[HSE06 on r2SCAN geometries] low-density amorphous InGaZnO4 (4.75 g/cm³), H on metal at an O vacancy holding two H (charge +2) (remark: such values missed their lab check, which had only other elements; a learned potential made the glass; some sites include a lasting rearrangement of the glass): average absolute value of C_Q(²H) across 8 sites = 0.066 MHz, ²H C_Q magnitude (min. of 8 sites) = 0.039 MHz, maximum magnitude of the ²H quadrupolar coupling constant C_Q over 8 sites = 0.084 MHz, 1σ scatter of absolute ²H C_Q values over 8 sites = 0.016 MHz